According to optB88-vdW//r2SCAN+rVV10, the reaction O-H* + Hf(NMe2)4 → O-Hf(NMe2)3* + HNMe2 (Hf(NMe2)4 = tetrakis(dimethylamido)hafnium) at a full inhibitor layer of (3-aminopropyl)triethoxysilane (bound by APTES + H* → SiC7H18NO2* + C2H6O; 1.7 per nm²) on amorphous HfO2 with 6.7×10¹⁴ OH/cm² (1.19 nm² cell) (remark: not checked against measurements; one patch of a glass that a learned potential made) has a reaction energy from the separated reactants to the adsorbed products of -0.29 eV. According to r2SCAN+rVV10, the reaction Mo(cht)(CO)3 → C10H7MoO3* + H* (by C-H scission, on the surface's metal atoms; Mo(cht)(CO)3 = tricarbonyl(cycloheptatriene)molybdenum) at a full inhibitor layer of 3-hexyne (bound by hexyne → C6H9* + ½ H2; 2.8 per nm²) on bare TiN(100) (1.78 nm² cell) (remark: not checked against measurements) has a TS energy relative to separated reactants of 1.90 eV, a ΔE‡ (from the adsorbed state) of 2.57 eV and a ΔE_TS, inhibited minus uninhibited surface, each at its best site of 2.61 eV. At the transition-state theory on r2SCAN+rVV10 level, the reaction O-H* + Ru(EtCp)2 → O-Ru(EtCp)* + EtCpH (Ru(EtCp)2 = bis(ethylcyclopentadienyl)ruthenium) at a full inhibitor layer of acetic acid (bound by AcOH + OH* → C2H3O2* + H2O; 3.4 per nm²), less one molecule per cell, on amorphous SiO2 with 4.1×10¹⁴ OH/cm² (1.45 nm² cell, gas at 10 Pa) (remark: not checked against measurements; one patch of a glass that a learned potential made; the slab has a lower form; with estimated vibrations) shows a log10(A_des / s⁻¹) for the gaseous product at 250 °C of 20.5. According to transition-state theory on r2SCAN+rVV10, the reaction Mo(NtBu)2(NMe2)2 → Mo(NtBu)(NMe2)2* + NtBu* (Mo(NtBu)2(NMe2)2 = bis(tert-butylimido)bis(dimethylamido)molybdenum) at a full inhibitor layer of aniline (bound by aniline → C6H6N* + ½ H2; 2.7 per nm²), less one molecule per cell, on pristine W(110) (1.48 nm² cell, gas at 10 Pa) (remark: not checked against measurements; from a constrained structure, not a true saddle; with estimated vibrations) has a log10 of the site-normalised net rate (s⁻¹) at 150 °C, parallel reactions not considered of -19.8, a log10 of the site-normalised net rate (s⁻¹) at 250 °C, parallel reactions not considered of -17.3 and a log10 of the site-normalised net rate (s⁻¹) at 350 °C, parallel reactions not considered of -15.6.